Calculations on magnesium yttrium telluride (MgY₄Te₅) (No. 87) with DFT-HSE06 yield a N(E) within ~0.2 eV of E_F of 0.482 states/eV per atom.
Calculations on yttrium palladium aluminum silicide (Y₃PdAl₃Si₂) (No. 189) with DFT-HSE06 yield a N(E) within ~0.2 eV of E_F of 0.327 states/eV per atom.
Calculations on the (110) surface plane of intermetallic AuInSn (No. 216) (film 9.3 angstroms in thickness) with HSEsol+SOC yield a N(E) within ~0.2 eV of E_F of 0.269 states/eV per atom.
With v2-sregTM, we obtain for the (100) surface plane of ordered WGe₀.₅Si₁.₅ (No. 11) (film 9.1 angstroms in thickness) a N(E) within ~0.2 eV of E_F of 0.453 states/eV per atom.